GGA-PBE gives the (100) surface of MnPBr (space group Pca21) (5.8 Å film) (remark: not the ground state) an average nearest-neighbor distance ⟨d<sub>NN</sub>⟩ of 2.330 Å, a geometric slab thickness excluding atomic radii of 5.375 Å and a minimum distance between any two atoms of 2.182 Å.

GGA-PBEsol predicts that the TiHf<sub>2</sub>C<sub>3</sub> (001) surface (space group Immm, no. 71) (4.8 Å film) has an average nearest-neighbor distance ⟨d<sub>NN</sub>⟩ of 2.188 Å, a geometric slab thickness excluding atomic radii of 3.022 Å and a minimum distance between any two atoms of 2.178 Å.

GGA-PBE predicts that a (001) slab of CaBr<sub>2</sub> (about 11 Å thick, with Pb for the outermost Ca) has an average nearest-neighbor distance ⟨d<sub>NN</sub>⟩ of 2.875 Å, a thickness between the outermost atoms of 8.852 Å and a minimum distance d<sub>min</sub> from a substitution site to any atom in the rest of the slab of 2.872 Å.

GGA-PBE gives a (101) film of Al2Cu (about 10 Å thick, with Pt for the outermost Cu) an average nearest-neighbor distance ⟨d<sub>NN</sub>⟩ of 2.501 Å, a thickness between the outermost atoms of 8.351 Å and a minimum distance d<sub>min</sub> from a substitution site to any atom in the rest of the slab of 2.486 Å.